Computed values

Task: estimate the GGA-PBEsol result for the AgInSn₃ (100) surface in No. 12 (9.2-Å-thick slab).
Answer: work function Φ 3.99 eV

Task: estimate the GGA-PBEsol result for a neutral Nb vacancy (site 2 of 2) in HfNb₂TiO₈ in No. 6 (24-atom supercell, referenced to the pure elements).
Answer: defect formation energy 4.96 eV

Q: What does GGA-PBEsol give for the Heusler NbCo₂Ga (110) surface (4.2-Å-thick slab)?
A: The work function Φ is 4.38 eV.

Task: estimate the HSE result for a neutral N vacancy (next to 3 Ga, 1 Sc and 2 Y) in YScGa₂N₄ in No. 10 (32-atom supercell, referenced to the pure elements) (remark: doubtful: it includes the strain energy of another functional's geometry).
Answer: defect formation energy 2.81 eV

Task: estimate the GGA-PBEsol result for CaCuAs in No. 189.
Answer: B_0 76 GPa

Task: estimate the r²SCAN result for a neutral Ge vacancy (next to 3 Ge, 3 Mo, 2 Si and 2 W) in WMoSiGe₃ in No. 8 (36-atom supercell, referenced to the pure elements).
Answer: defect formation energy 1.59 eV

Task: estimate the HSEsol result for the (001) surface of MgCu4P2 in P42/mnm (5.6 Å film).
Answer: work function Φ 5.38 eV

Task: estimate the r²SCAN result for a neutral H vacancy in Rb2KCoH6 in Fm-3m (40-atom cell).
Answer: calculated largest energy gap near the Fermi level 1.672 eV and calculated energy of the lowest unoccupied state relative to the highest occupied state 1.672 eV

Task: estimate the LDA result for Al-site In (next to 2 P and 2 Sb) in Ga₆Al₂P₇Sb in No. 1 (1 out of 4) (remark: doubtful: it includes the strain energy of another functional's geometry).
Answer: substitution energy E_sub 0.78 eV

Q: What does PET-OMat-S (machine-learned potential) give for CoNiZn₂ in No. 225?
A: The shear modulus (VRH average) is 67.37 GPa, the aggregate Young's modulus Y (VRH) is 176.3 GPa, the elastic stiffness c11 is 192.3 GPa, the elastic stiffness c12 is 134.0 GPa, the elastic stiffness c44 is 116.7 GPa and the Poisson's ratio (Voigt–Reuss–Hill average) is 0.308.

Task: estimate the GGA-PBEsol result for V substituting for Si in NiSi2 in Fm-3m (2.5% V).
Answer: D(E) averaged from about 0.4 eV below to about 0.4 eV above E_F 0.337 states/eV per atom, spin polarization P close to the Fermi level 3.59 %, total spin magnetic moment of the cell 0.765 μ_B and highest spin magnetic moment among all atomic sites 0.543 μ_B

Q: What does r²SCAN give for Ti-site La (6-fold site) in α-Ti₃C₂Si (La doping level: 5.56%)?
A: The a is 3.122 Å, the lattice constant c is 17.95 Å, the average bond length at the dopant site (6 nearest neighbors) is 2.442 Å and the change in cell volume per atom is 5.168 %.

Q: What does r²SCAN give for vanadium-site Ta in Ti₅VN₃ in No. 65 (1 out of 4) (remark: doubtful: a missing or small moment may come from starting with too little spin, or none)?
A: The D(E) averaged from about 0.4 eV below to about 0.4 eV above E_F is 0.501 states/eV per atom.

Q: What does GGA-PBEsol give for Li2CdSiSeS2Te in P1?
A: The ΔE_mix vs. Cm Li₂CdSiSe₃Te and Cm Li₂CdSiS₃Te is -3.191 meV/atom.

Task: estimate the GGA-PBEsol result for the neutral H interstitial in Au₆AgSn in No. 187 (24-atom supercell, referenced to the pure elements).
Answer: defect formation energy 0.75 eV

Q: What does HSE give for In-site Cd in ordered In₀.₂₅Ga₀.₇₅P in No. 38 (1 out of 4)?
A: The substitution energy E_sub is 1.43 eV.

Task: estimate the HSE result for ordered Hf₁.₇₅Ti₁.₂₅N₄ in No. 6.
Answer: average volume per atom 11.2 Å³ per atom

Task: estimate the HSEsol result for the (10-10) surface of Ga3Al2SbN3As3 in P31m (10.3 Å film).
Answer: E_vac − E_VBM 5.06 eV

Q: What does GGA-PBEsol give for the BaCaNi₄Ge₂ (112̄0) surface in No. 187 (4.1-Å-thick slab)?
A: The E_surf is 1.23 J/m².

Task: estimate the PET-OMAD-S+D3(BJ) (machine-learned potential) result for GaAl₃BAs₅ in No. 160.
Answer: formation energy per atom -0.15 eV/atom

Q: What does r²SCAN give for N-site As (site 6 of 6) in YTa₃N₆ in No. 11 (1 out of 24) (remark: doubtful: the cell isn't fully relaxed)?
A: The calculated largest energy gap near the Fermi level is 0.847 eV and the calculated energy of the lowest unoccupied state relative to the highest occupied state is 0.847 eV.

Task: estimate the HSE result for Zn₄SSePoTe in No. 82.
Answer: electron band mass 0.12 m0

Task: estimate the HSE result for ZrNiSi in No. 44 (remark: doubtful: it includes the strain energy of another functional's geometry).
Answer: formation energy per atom -0.92 eV/atom

Q: What does r²SCAN give for Zr₂NbVN₄ in No. 1?
A: The D(E) averaged from about 0.4 eV below to about 0.4 eV above E_F is 0.270 states/eV per atom.